When C on Si's site next to Ga on Si's site in alpha-quartz SiO2 (space group P3221) (charge -1, C1 symmetry, local vibrational mode: the 5th highest of 5, in a phonon gap) is calculated with r²SCAN (remark: its lab check passed, but had no case like this; may lie within the host's longitudinal optical band), the isotope shift of the harmonic wavenumber (¹³C in place of ¹²C at the defect's C) is -21.5 cm-1.
We ran r²SCAN ΔSCF on r²SCAN+rVV10 geometries on a C atom (in CH3; bonded to 3 H, and to Si of the surface) of reacted InMe3 (split into C2H6ClIn (with Cl from the slab, with no bond to the surface) and CH3 (on Si)) on Cl/Si(111) (1 ML, one Cl on each top Si) (adsorbed at an areal density of 0.87/nm²) (remark: its lab check passed, but had no case like this; other products may be lower) and found that its core-level C 1s binding energy (from the vacuum level of the adsorbate-free surface, calibrated to one measured line) is 288.82 eV.
We ran r²SCAN-D4//ωB97X-D3(BJ) on gaseous MoO2Cl2(AsH3) (name: (arsine)dichlorodioxomolybdenum) (remark: not checked against measurements) and found that its vertical ionization energy is 9.98 eV, its adiabatic ionization energy is 8.87 eV, its vertical electron affinity is 1.33 eV, its adiabatic electron affinity (the anion is in loosely held pieces) is 2.53 eV and its anion vertical detachment energy (the anion is in loosely held pieces) is 2.89 eV.
We ran r²SCAN+rVV10 on the band of the symmetric Ge-H stretch of GeH3 bonded to Ge (one mode per cell) at the reacting site after the step GeH4(g) → GeH3* + H* (at two bonded surface atoms (bare Ge and bare Ge)) on H/Ge(110) (H-capped everywhere but the reacting site) (cell area 1.4 nm²) (remark: the product may have lower forms) and found that its mean length of the stretching bonds is 1.532 Å and its Cartesian force constant between the bond's two atoms (along the bond) is 15.6 eV/Å².
When P21/c ZrO<sub>2</sub> with 3.12% of the cations replaced by Sr and 3.12% by Mo (0 GPa, Zr<sub>30</sub>SrMoO<sub>64</sub> quasirandom supercell, single configuration) is calculated with r²SCAN+rVV10 (remark: not checked against measurements), the mean optical permittivity is 5.00.
We ran transition-state theory on optB88-vdW//r²SCAN+rVV10 on (2,4-dimethylpentadienyl)(ethylcyclopentadienyl)ruthenium adsorbed on a full inhibitor layer of 3-hexyne (bound by hexyne → C6H9* + ½ H2; 3.2 per nm²) on clean ruthenium (0001) surface (1.57 nm² supercell) (remark: not checked against measurements; with estimated vibrations) and found that its log10 of the rate constant of molecular desorption in s⁻¹ (150 °C) is 9.7, its log10 of the rate constant of molecular desorption in s⁻¹ (250 °C) is 11.5 and its log10 of the rate constant of molecular desorption in s⁻¹ (350 °C) is 12.7.
When the gas-phase dissociative ionization e⁻ + InCl(NMe3) → InCl + NMe3⁺ + 2 e⁻ is calculated with r²SCAN-D4//ωB97X-D3(BJ) (remark: not checked against measurements), the thermochemical threshold energy at 0 K is 8.08 eV.
When the gas-phase dissociative ionization e⁻ + Ta(OEt)2 → Ta(OEt)⁺ + OEt + 2 e⁻ is calculated with B2GP-PLYP-D3(BJ)//ωB97X-D3(BJ) (remark: not checked against measurements; a ground state's spin is unsure; a structure keeps a stray imaginary mode), the thermochemical threshold energy at 0 K is 11.99 eV.
When H2O adsorbed on a full inhibitor layer of (dimethylamino)trimethylsilane (bound by SiMe3(NMe2) → SiC5H14N* + ½ H2; 2.0 per nm²) on bare Mo(110) (1.54 nm² cell, gas at 10 Pa) is calculated with transition-state theory on r²SCAN+rVV10 (remark: this method missed its lab check on layers' densities and losses; includes a rearrangement of the surface), the log10 of the equilibrium fractional coverage by the intact molecule, ignoring reactions (250 °C) is -7.8.
We ran r²SCAN on the Nb-vacancy pair (Nb<sub>Hf</sub>–Vac<sub>O</sub>) in m-hafnium oxide (O sublattice position coordinated by 4 Hf atoms, mean separation 2.20 Å, total spin magnetization 1 μB (charge state -2), 2 μB (charge state -3), metastable state of the -3 defect) (remark: one charge would lose its carrier to a band; the host also self-traps holes; such values missed their lab check) and found that its emission width at 0 K (hole capture at charge -3) is 0.44 eV.
When the (112)[1-10] STGB in C11b WSi<sub>2</sub> is calculated with r²SCAN (remark: not checked against measurements), the work of separation is 3.43 J/m².
We ran ωB97X-D3(BJ) on gaseous C5F10O⁺ (doublet, cation of: perfluoro(3-methyl-2-butanone)) and found that its least positive Hirshfeld charge on one F atom is -0.05 e, its most positive Hirshfeld charge on one F atom is 0.02 e, its least positive Hirshfeld charge on one C atom is 0.08 e, its most positive Hirshfeld charge on one C atom is 0.33 e, its Hirshfeld charge on the O atom is 0.07 e and its lowest Hirshfeld spin population on one F atom is 0.00.
We ran r²SCAN on an O atom (bonded to 1 In, 1 Ga and 2 Zn; 3.13 Å from the defect) at an O vacancy holding one H (charge -1; as H on metal; the missing O was bonded to 2 In and 2 Zn; nearest metals Zn at 1.5 Å, In at 2.1 Å, In at 2.2 Å, Zn at 2.4 Å and In at 3.4 Å) in amorphous indium gallium zinc oxide with an atomic ratio of In:Ga:Zn = 2:1:1 (remark: not checked against measurements; a learned potential made the glass; it may ionize in a larger cell; metals trap two of the electrons, and in HSE06 such forms are almost never as stable as charge +1; without the cell's charged background, about 0.2 eV higher per unit of positive charge; with the core hole its sign may differ) and found that its initial-state O 1s binding-energy shift (relative to its element's mean in the defect-free film) is 0.16 eV and its initial-state O 1s binding-energy shift (relative to the same atom without the defect) is 0.34 eV.
When an H atom (of a hydroxyl; nearest O at 1.010 and 1.58 Å; its O has Zn at 2.02 Å (which has 4 O), In at 2.16 Å (5 O), In at 2.34 Å (6 O)) at interstitial H (charge +1; as a hydroxyl; nearest metals Zn at 2.4 Å, Zn at 2.6 Å, Zn at 2.6 Å, In at 2.7 Å and In at 2.8 Å) in a-InZnO (In:Zn = 1:2) is calculated with r²SCAN (remark: such values missed their lab check, which had only other elements; a learned potential made the glass), the quadrupole coupling C_Q of ²H is 0.171 MHz and the field-gradient asymmetry η is 0.07.
When the vacancy-F pair (Vac<sub>Si</sub>–F<sub>i</sub>) in 4H-silicon carbide (4H polytype, charge -1, spin 1, on the hexagonal site of Si, about Cs symmetry, nucleus: Si with 4 C at 1.81 to 1.90 Å, 1.81 Å from the atom with the most spin, mean of 2 alike) is calculated with DD-PBE0 on HSE06 geometries (remark: the isotropic part lacks core polarization), the isotropic ²⁹Si hyperfine coupling a is 12.1 MHz and the axial ²⁹Si hyperfine coupling b (A∥ = a + 2b) is 0.19 MHz.
We ran r²SCAN+rVV10 on rutile-type TiO<sub>2</sub> with 2 substitutional Sc on the Ti sublattice and 1 vacancy on the O sublattice per 8-formula-unit cell (coherent epitaxial (101) film on RuO<sub>2</sub>, most stable of the arrangements tested, P1 structure) (remark: not checked against measurements) and found that its calculated band gap is 2.7 eV.
We ran HSE06 on Cl_i in a-In-Ga-Zn-O (In:Ga:Zn = 5:1:6) (at a site where it rests at charge -1 as a chloride ion, with Cl bonded to Zn at 2.44 Å, Zn at 2.49 Å, In at 2.63 Å, In at 2.68 Å, Fermi level at the conduction band minimum, against ½Cl2) (remark: a learned potential made the glass; not checked against measurements; one site in one model) and found that its formation energy (charge -1) is 0.35 eV.
When the reaction O(surface) + 2 HCl(g) → 2 Cl(surface) + H2O(g) on initially bare amorphous Al<sub>2</sub>O<sub>3</sub> surface after substitution of 2 Cl for each of 7.2 O atoms per nm² (1.11 nm² surface cell) is calculated with r²SCAN+rVV10 (remark: not checked against measurements; a rebuilt layer, which a real surface needn't reach; one patch of a glass that a learned potential made), the mean reaction energy (from zero up to this coverage) is -0.62 eV and the mean reaction energy (from 5.4 per nm² up to this coverage) is -0.03 eV.
When the reaction Hf-N + H2O → Hf-OH + H-N of one molecule with one Hf-N bond in amorphous Hf2Si2O5N2 (lowest found in a search over such bonds) is calculated with r²SCAN on r²SCAN+rVV10 geometries (remark: the same calculation in r2SCAN+rVV10 missed its lab check on reaction energies; a learned potential made the glass; the search is unsure in glasses with a metal; the attacked bond doesn't fully break), the reaction energy (from the free gas and the empty glass, negative if favourable) is -1.51 eV.
When H<sub>3</sub>O⁺-assisted Ge–O cleavage by aqueous HF in GeF<sub>3</sub>-OSiH<sub>3</sub> (a cluster model of oxidized SiGe) (3 extra explicit H2O, [preassociated etchant] = 1 M, associative alternative to the lowest-energy path found) is calculated with LC-ωPBE-D3(BJ)/SMD//B3LYP-D4 (remark: this method missed its lab check; rough, as a constrained structure stands in for a saddle; the vibrations don't confirm a saddle), the Gibbs energy barrier at 25 °C (largest rise from the reactants or any minimum reached first) is 43.6 kJ/mol.
We ran r²SCAN+rVV10 on a Pca2_1 ZrO<sub>2</sub> (111) slab in vacuum (5 cation layers) (c-axis polarization, per 46 Å² cell: 2 extra F⁻ on the positive side, 2 F in place of O on the negative side) (remark: not checked against measurements) and found that its energy of the crystal that it was cut from relative to the bulk monoclinic (P21/c) phase is 34.8 meV per cation, its vacuum level at the polarization's positive face minus that at its negative face is 0.01 eV and its change in ionisation energy from the bare film (from the bulk band edge, mean of both faces) is -0.82 eV.
When the gas-phase reaction InMe3 + NH3 → InMe2(NH2) + CH4 is calculated with ωB97M-V//PBE0-D3(BJ) (remark: not checked against measurements), the reaction enthalpy at 298 K is -45.1 kJ/mol, the Gibbs energy of reaction at 298 K and 1 bar is -43 kJ/mol, the Gibbs energy of reaction at 500 K and 1 bar is -43 kJ/mol and the Gibbs energy of reaction at 700 K and 1 bar is -42 kJ/mol.
We ran r²SCAN on H at an interstitial site in zincblende Si<sub>0.5</sub>Ge<sub>0.5</sub> (ordered alloy, lowest-energy configuration along the migration path) (remark: not checked against measurements) and found that its lowest principal value of the elastic dipole (positive if it expands the crystal) (charge -1, Fermi level at the valence band top) is -0.5 eV, its middle principal value of the elastic dipole (positive if it expands the crystal) (charge -1, Fermi level at the valence band top) is 1.6 eV and its highest principal value of the elastic dipole (positive if it expands the crystal) (charge -1, Fermi level at the valence band top) is 1.6 eV.
When chemical (antisite) disorder in copper dialuminide (space group I4/mcm, No. 140) (degree of long-range order η = 0.74, 1 for perfect order, 0 for a random alloy, no lattice vibrations, isotropic average) is calculated with r²SCAN + Kubo-Greenwood on PBEsol geometries (remark: not checked against measurements), the residual resistivity is 17.2 μΩ cm.